First-principles data

Calculations on the reaction 6 AlH3(N(CH3)3)(g) + 2 WOF4(g) → W(s) + WO2F2(g) + 6 AlF(g) + 6 N(CH3)3(g) + 9 H2(g) with RPBE//rev-vdW-DF2 (remark: this method missed its lab check, putting depositions too far uphill) yield a reaction energy from total electronic energies of 2.24 eV, a thermodynamic driving force as ΔG of reaction at 200 °C, each gas at 1 bar of -7.30 eV, a thermodynamic driving force as ΔG of reaction at 300 °C, each gas at 1 bar of -9.15 eV and a thermodynamic driving force as ΔG of reaction at 400 °C, each gas at 1 bar of -11.00 eV.

Calculations on SiH(CH<sub>3</sub>)<sub>2</sub>* → Si(CH<sub>3</sub>)<sub>2</sub>* + H* on Pt(111) with r2SCAN+rVV10//rev-vdW-DF2 (remark: the same calculation in rev-vdW-DF2 missed its lab check; no saddle was found on the path) yield an activation energy along the proposed path, from the adsorbed reactant of 0.01 eV.

With optB88-vdW//rev-vdW-DF2, we obtain for the reaction Mo(C6H6)2* → Mo(C6H6)* + C6H6* on Mo(110) precovered with 4.6 O per nm² (1.75 nm² cell) (remark: the same calculation in rev-vdW-DF2 missed its lab check on clean surfaces' barriers; the path may rise further; only an estimate, as no saddle converged) an intrinsic activation energy of the surface step, from the adsorbed reactant of 0.76 eV.

With r²SCAN, we obtain for an O atom (bonded to 4 In; 3.95 Å from the defect) at interstitial H (charge -1; as H on metal; nearest metals In at 1.9 Å, In at 1.9 Å, Zn at 2.3 Å, In at 2.7 Å and Ga at 3.3 Å) in a-InGaZnO (In:Ga:Zn = 3:2:1) (remark: such values missed their lab check; a learned potential made the glass; usually not the lowest form at this charge) a ¹⁷O quadrupole coupling C_Q (eQV_zz/h) of 1.24 MHz and an EFG asymmetry parameter η of 0.69.

With r2SCAN+rVV10, we obtain for the ligand transfer O* + PF5 → O-PF4* + F*, which hands F to a top Mo atom (originally bonded to 6 O) on clean α-MoO<sub>3</sub>(010) (1.29 nm² slab cell) (remark: the ligand ends on another atom; the slab may be too thin) a zero-point energy correction to the reaction energy, from separated reactants to product of 0.03 eV.

With PBEsol ΔSCF on r2SCAN geometries, we obtain for an Al atom (bonded to 3 O at 1.73 to 1.78 Å and 1 N at 1.84 Å; bonded to the added N; 3.0 Å into the amorphous Al2O3 from the electrode's outer plane) at N on O's site (1.2 Å outside the electrode's outer plane) in a stack of W(110)/amorphous Al<sub>2</sub>O<sub>3</sub>/W(110) with an excess of 6.2 O atoms nm⁻² (remark: atoms' shifts narrowly missed their lab check; one small model of the interface; the stack has a lower, rebuilt form; the shift's zero is unsure by a few tenths of an eV; the frozen core made Al's shifts 12% off in test molecules) an Al 2p CLS vs. the mean BE 3–5.5 Å from the metal in defect-free a-Al<sub>2</sub>O<sub>3</sub> of -1.07 eV, an initial-state contribution to the Al 2p core-level shift relative to the average line 3 to 5.5 Å from the metal in defect-free amorphous Al<sub>2</sub>O<sub>3</sub> of -0.90 eV and a core-hole screening contribution to the Al 2p binding energy shift, referenced to the average over sites 3–5.5 Å from the metal in defect-free a-Al<sub>2</sub>O<sub>3</sub> of -0.17 eV.

Calculations on wurtzite ZnO with zirconium substituted on 2.08% of cation sites and a compensating cation-vacancy concentration of 2.08% of cation sites (zero stress, single Zn<sub>46</sub>ZrO<sub>48</sub> SQS, monodomain state) with PBEsol (remark: the same calculation in r2SCAN+rVV10 missed its lab check) yield a d33 piezoelectric coefficient of 13.5 pm/V, a d31 piezoelectric coefficient of -6.4 pm/V, a d15 piezoelectric coefficient of -12.8 pm/V and an effective piezoelectric coefficient d33,f of a clamped film along c of 6.90 pm/V.

With HSE06, we obtain for Nb on Hf's site next to interstitial H in monoclinic HfO2 [P21/c] (net spin 0 μB at charge 0 and 1 μB at charge -1) a mass-weighted atomic displacement between the relaxed 0 and -1 charge states of 1.75 amu^½ Å and a largest atomic displacement between the 0 and -1 charge states of 0.18 Å.

Calculations on Ga<sub>Si</sub>-Au<sub>Si</sub> in Si (charge 0, spin 1, about C3v symmetry, nucleus: Ga with 3 Si at 2.39 Å and 1 Au at 2.66 Å, part of the defect, 2.66 Å from the atom with the most spin) with HSE06 (remark: the ground state is unsure) yield a ∫(ρ↑ − ρ↓) dV over the atom's Voronoi cell of 0.020 electrons, a PAW-sphere s spin population of the atom of -0.003 electrons, an atomic p spin population ρ<sub>p</sub> (PAW sphere) of 0.013 electrons and a d-orbital spin population in the atom's PAW sphere of 0.012 electrons.

With r²SCAN, we obtain for an In atom (bonded to 5 O; 3.38 Å from the defect) at an O vacancy with one H 2.7 Å away (charge -1; as H on metal; the missing O was bonded to 4 Zn; the metals nearest to the vacant site are Zn at 1.6 Å, Zn at 1.7 Å, Zn at 1.7 Å, Zn at 2.8 Å and Zn at 3.1 Å) in indium zinc oxide (amorphous, 1 In per 5 Zn) (remark: not checked against measurements; a learned potential made the glass; metals trap two of the electrons, and in HSE06 such forms are almost never as stable as charge +1; without the cell's charged background, about 0.2 eV higher per unit of positive charge; with the core hole its sign may differ) an initial-state ΔBE(In 1s) vs. the In mean in the defect-free film of 0.07 eV and an initial-state indium 1s core-electron binding energy minus that of the same atom without the defect of -0.16 eV.

Calculations on a 5-atom Bi cluster on β-Si3N4(10-10) with 4.5 NH2 and 4.5 NH per nm² (lowest heaped or upright form) with r2SCAN+rVV10 yield a shortest Bi-Bi distance in the cluster of 2.99 Å, a shortest distance to a surface H atom of 3.02 Å, a net Bader charge of the cluster of 0.08 e, a net Hirshfeld spin moment of the cluster of 0.9 μB and an E<sub>adh</sub>, frozen free-cluster reference (positive = bound) of 0.91 eV.

With HSE06 on r2SCAN geometries, we obtain for a Zn atom (bonded to 3 O; to 4 O without the defect; 3.83 Å from the defect) at an O vacancy (charge 0; the missing O was bonded to 1 Ga and 3 Zn; nearest metals Zn at 1.4 Å, Zn at 1.8 Å, Zn at 1.8 Å, Ga at 3.2 Å and Zn at 3.2 Å) in gallium zinc oxide (amorphous, 1 Ga per 2 Zn) (remark: such values missed their lab check; a learned potential made the glass; includes a lasting rearrangement of the glass; the sign means little, as η is near 1) a C_Q(⁶⁷Zn) of -49.7 MHz.